Crystal, Case, Theory, Remark, Result
clean AlN(000-1)-(2×2) with Al adatoms, "reaction Ga(C2H5)3(g) → Ga(C2H5)2* + C2H5* (dissociative adsorption; Ga(C2H5)2 goes to the N rest atom and C2H5 to the Al adatom) at an adatom and the nearest rest atom (bare Al and bare N), 1.00 nm² cell", r2SCAN+rVV10, -, "TS distance between the Ga and N atoms that become bonded 1.98 Å; TS distance between the C and Al atoms that become bonded 2.26 Å; TS bond length of the Ga–C bond that is cleaved 2.21 Å; ν_i(TS), lower bound 305 1/cm"
clean GaN(10-10) surface, "etch step (*Cl)2(*N)GaCl → the surface without it + GaCl3(g) (GaCl3 leaving; once the site has reacted with 3 Cl2), 0.99 nm² cell", r2SCAN+rVV10, it's only for a move to another site; the saddle may be that of another motion, "scissile Ga–N bond length in the transition structure 2.20 Å; Cl-Ga distance at the transition state (a bond that the reaction breaks, shorter of two) 2.31 Å; Cl-Ga distance at the transition state (a bond that the reaction breaks, longer of two) 4.17 Å"